DFT results

RhPd₄Ni₄ (I4/mmm, #139) / PBEsol / density of states within about 0.2 eV of the Fermi energy 1.413 states/eV per atom / spin polarization near EF -65.37 % / Voigt–Reuss–Hill shear modulus 85.50 GPa / isotropic Young's modulus in the Voigt–Reuss–Hill (VRH) scheme 226.4 GPa / elastic tensor component C11 338.3 GPa / elastic tensor component C12 126.6 GPa
BeH₂O₂ (P2₁2₁2₁, #19), P_O center (site 2 of 2), on 1 of 16 sublattice sites / PBEsol (remark: doubtful: the result may have an error that comes from the set-up or the analysis) / maximum site-projected spin moment 0.111 μB
In₂AlAsSb₂ (Pm, #6), neutral V_In center (site 2 of 4), 24-atom simulation cell, with respect to the elemental phases / PBEsol (remark: doubtful: it includes the strain energy of another functional's geometry) / E_f 1.87 eV
Ga5Sb3Se3 (Pmm2) / PET-OMat-S (machine-learned potential) / Debye temperature from elastic constants 212.0 K
NbVO₅ (Pnma, #62), Sc_Nb center, on 1 of 4 sublattice sites / DD-PBE0 (remark: doubtful: the run may have ended in a false, metastable or unconverged electronic or spin state) / theoretical widest DOS gap near the Fermi level EF 1.078 eV / theoretical HOMO-LUMO energy gap ΔEHL 0.000 eV
Sr₃Al₂Sn₄ (C2/m, #12) / WC / density of states within about 0.4 eV of the Fermi energy 0.226 states/eV per atom
Hf₄ZnAlN₂(112̄0) (P6̄m2, #187), d_slab = 4.8 Å / HSE06 (remark: doubtful: it includes the strain energy of another functional's geometry) / specific surface energy 2.09 J m-2
scandium(III) telluride (Sc₂Te₃) (Fddd, #70), (001)-oriented surface, d_slab = 12.2 Å / r2SCAN / theoretical smallest valence-to-conduction band gap at the same k-point 0.969 eV